First-principles data

DFT-r2SCAN gives CuPd2Zr (#139) a lattice constant a of 3.978 Å, a lattice constant c of 7.834 Å, a density of 9.849 g/cm³, a mean distance to the nearest neighbour of 2.791 Å and a shortest distance between two atoms of 2.791 Å.
DFT-PBEsol gives a neutral K vacancy (site 2 of 2) in K2NaInBr4 (P2/m) (32-atom cell) (remark: doubtful: the moment doesn't fit the electron count, so bands are partly filled on this k-mesh) a net spin moment of the cell of 0.852 μB and a largest spin moment on one atom of 0.075 μB.
HISS gives Au substituting for Zn (site 1 of 2) in Zn6Ag6Sr (#12) (substitution level 1/12) a density of states within about 0.4 eV of the Fermi level of 0.284 states/eV per atom.
DFT-HSE06 predicts that the InAuPt2La3Mg2(010) surface (#38) (6.6 Å thin film) has a density of states within about 0.2 eV of the Fermi level of 0.605 states/eV per atom.
DFT-r2SCAN gives Mo substituting for Ta in GaCoTaLi (#216) (substitution level 1/8) a calculated widest gap near the Fermi level of 0.908 eV and a calculated gap between filled and empty levels of 0.000 eV.
r2SCAN+rVV10 gives Nb10Ge7 (#162) a density of states within about 0.4 eV of the Fermi level of 0.490 states/eV per atom.
DFT (LDA) gives Co2MgB2 (#139) a density of states within about 0.4 eV of the Fermi level of 0.346 states/eV per atom.
DFT-HSE06 predicts that the PdPt2B(100) surface (#63) (6.7 Å thin film) (remark: doubtful) has a density of states within about 0.2 eV of the Fermi level of 0.287 states/eV per atom.
rev-vdW-DF2 gives As substituting for Ge (next to 1 Ga and 2 Ge) in Ga2Ca3Ge4 (#12) (substitution level 1/12) a density of states within about 0.4 eV of the Fermi level of 0.266 states/eV per atom.
EAM (force field) gives PtPd2Co2Fe (#8) an elastic Debye temperature of 315.6 K.
PET-OMAD-S (machine-learned potential) gives AlNiNO (#129) a volume of 10.4 Å³ per atom.
DFT-PBEsol gives neutral Ga on the As site (site 2 of 3) in Ga2In4As3Sb3 (#6) (cell size N_atoms = 24) a mean outward shift of the defect site's first shell of neighbours of -0.055 Å and a largest shift of a host atom of 0.282 Å.
DFT-HSE06 predicts that the (100) surface of B19 TiPd (Pmma) (9.1 Å film) has a density of states within about 0.2 eV of the Fermi level of 0.775 states/eV per atom.
DFT-r2SCAN predicts that the CdLi2Sb(110) surface (#225) (4.7 Å thin film) has a work function of 3.57 eV.
DFT-r2SCAN gives a neutral Ba interstitial in BiRhBaO6 (#149) (27-atom simulation cell, with respect to the elemental phases) a defect formation energy of -4.53 eV.
PET-OMat-S (machine-learned potential) predicts that Au4Cd4Ti5Zr3 (#6) has a volume of 19.3 Å³ per atom.
DFT (LDA) predicts that neutral Ti on the Ta site in Ta3Ti2Ge3 (#193) (32-atom simulation cell, with respect to the elemental phases) (remark: doubtful: it includes the strain energy of another functional's geometry) has a defect formation energy of -0.89 eV.
rev-vdW-DF2 predicts that ZrHf2S3Se3 (#146) has an energy of formation of -1.54 eV per atom.
MS-PBEl gives neutral Nb on the Se site (site 2 of 3) in a sheet of Mo3Nb2S7Se3 (cell size N_atoms = 30) (remark: doubtful) a work function of 5.73 eV.
MEAM (force field) predicts that Ni8Co3Fe (#162) has a volume of 11.1 Å³ per atom.
optB86b-vdW predicts that Zn substituting for Sn in Ti4C2GeSn (#187) (substitution level 1/4) has a density of states within about 0.4 eV of the Fermi level of 0.422 states/eV per atom.
WC predicts that a substitutional Se atom in diamond (carbon) (substitution level 1/54) has a calculated widest gap near the Fermi level of 3.209 eV and a calculated gap between filled and empty levels of 0.000 eV. When undoped C (diamond II, Fd-3m) is measured, the band gap is 5.47 eV.
DFT-r2SCAN gives a neutral F interstitial in BaLa2S4 (Cmcm) (28-atom cell) a largest shift of a host atom of 0.433 Å.
PET-OMat-S (machine-learned potential) predicts that Ag2CaLi2P2 (#166) has a shear modulus (Hill average) of 29.66 GPa, a Young's modulus (Hill average) of 75.56 GPa, an elastic constant C11 of 126.9 GPa, an elastic constant C12 of 60.45 GPa, an elastic constant C13 of 16.55 GPa and an elastic constant C33 of 85.24 GPa.